## hexagonal boron nitride, nitrogen–vacancy defect pair (N_B–V_B), at the measured lattice, charge 0, spin 1/2, about Cs symmetry, nucleus: B with 3 N at 1.38 to 1.55 Å, 3.7 Å from the atom with the most spin
HSE06 hybrid DFT results
remark: in a test radical the isotropic part was over 25% off the all-electron value
principal ¹¹B hyperfine coupling constant of smallest magnitude: -1.11 MHz
intermediate-magnitude principal value of the ¹¹B hyperfine tensor: 1.90 MHz
largest-magnitude principal value of the ¹¹B hyperfine tensor: 16.6 MHz
core contribution to A_iso(¹¹B): -0.40 MHz